{"compound": "tetragonal Sr3HfNb2O9", "space_group": "#123", "system": "neutral strontium monovacancy (site 1 of 2), 30-atom cell, μ_i = μ_i(pure element)", "method": "r2SCAN", "ΔE_f [eV]": 2.5}
{"compound": "triclinic MoFe3Co", "space_group": "#1", "method": "EAM (force field)", "volume per atom [A^3/atom]": 12}
{"compound": "monoclinic Hg3S2Te", "space_group": "#9", "system": "(010) face, 19.4 Å thick", "method": "HSEsol", "E_vac − E_VBM [eV]": 5.7}
{"compound": "antifluorite Mg2Si", "system": "chlorine dopant on a silicon site, on 1 of 16 sublattice sites", "method": "SCAN", "remark": "doubtful: it includes the strain energy of another functional's geometry", "substitution energy E_sub [eV]": 0.1}
{"compound": "YRhPdZn", "space_group": "F-43m", "system": "(110) surface, 4.5 Å film", "method": "LDA", "remark": "doubtful: it includes the strain energy of another functional's geometry", "surface formation energy [J/m2]": 1.4}
{"compound": "ScSH", "space_group": "P-6m2", "method": "TASK", "calculated lowest direct bandgap [eV]": 1.562}
{"compound": "Na2AgAsS4", "space_group": "I-4", "method": "SevenNet-l3i5 (machine-learned potential)", "elastic tensor component C44 [GPa]": 8.08, "ν (Hill average)": 0.343, "polycrystalline longitudinal sound velocity [km s⁻¹]": 3.309, "aggregate shear-wave velocity V_S [km s⁻¹]": 1.618, "θ_D from elastic constants [K]": 188.2}
{"compound": "VTe3", "space_group": "P21/m", "system": "sheet, 2 layers", "method": "optPBE-vdW", "net magnetic moment μ [Bohr magnetons per atom]": 0.1}